Simulation summary

Formula; System; Functional; Remark; Energy change on moving the defect from bulk CuAl₂ to the boundary (negative if energetically favourable) [eV]
diffusion of the pair of substitutional Mn and a vacancy on Al sites along the (211) twin boundary in θ-CuAl2; -; RPBE; not checked against measurements; -0.56
diffusion of the Al vacancy along the coincidence interface of Al-terminated θ-CuAl2(001) with N-terminated WC-type TaN(0001); matched at 3:15 surface cells, rotated by 15°, TaN strained by 0.1% and -3.7%; r2SCAN; "this method missed its lab check; an idealized interface"; -1.04